Simulation summary

When an ultrathin sheet of Zr3Te4S2 is calculated with SevenNet-l3i5 (machine-learned potential) (remark: doubtful: the cell and its end members may not have kept one structure), the alloy formation energy referenced to the corresponding ZrTe2 and ZrS2 sheets is -18.97 meV atom⁻¹.